DFT results

Compound; Space group; System; Theory; Remark; Ionization energy [eV]
SnPt2Se6; -; two-dimensional crystal; vdW-DF-cx; -; 5.97
Pb6Se5Te; P-3m1; (10-10) surface, 11.3 Å film; MS0; -; 4.92
Hg2ZnTe3; P3m1; (11-20) surface, 9.0 Å film; DFT-HSE06; -; 5.49
InGa2Al2N5; I4mm; (110) surface, 8.6 Å film; DFT (LDA); -; 4.76
CsZnBr3; C2/m, no. 12; (001) face, 11.6 Å thin film; DFT-HSE06; -; 7.24
L-Mg2NF; -; (001) face, 10.0 Å thin film; MS-B86bl; -; 3.92
La2GaN3; C2/c, no. 15; (001) face, 17.8 Å thin film; DFT (LDA); -; 4.24
CsBC2F8; P21/m, no. 11; (010) face, 7.5 Å thin film; DFT-HSE06; -; 8.67
InAl3As4; P3m1; (11-20) surface, 4.1 Å film; DFT-HSE06; -; 6.09
RuNbO4; I41md, no. 109; (110) face, 4.8 Å thin film; DFT-PBEsol; -; 6.59
HfZrSe2Te2; Pm, no. 6; two-dimensional crystal, layer number N = 1; MVS; -; 5.33
La2NBi; P4/nmm; (100) surface, 7.2 Å film; BLYP; -; 2.18
SrPbSe2; P4/mmm, no. 123; (110) face, 9.2 Å thin film; vdW-DF3-opt2; -; 4.54
AsP; -; two-dimensional crystal; DFT-HSE06; doubtful; 6.59
SnSi2Ge3; C2/m, no. 12; (100) face, film thickness: 17.2 Å, termination: H; DFT-HSE06; -; 4.73
SrSn2Te3; Immm; (100) surface, 9.1 Å film; DFT-HSE06; -; 4.41